Simulation summary

## Hf_Ga point defect close to the interface of amorphous HfO2 on amorphous InGa3Zn2O8, 1.3 Å into the amorphous InGa3Zn2O8 from interface 1, at a site bonded to 5 O
hybrid DFT (HSE06) results
remark: one site in one model; shallow levels aren't counted; includes a wider rearrangement of the stack
stable charge across the gap of amorphous InGa3Zn2O8: 1 e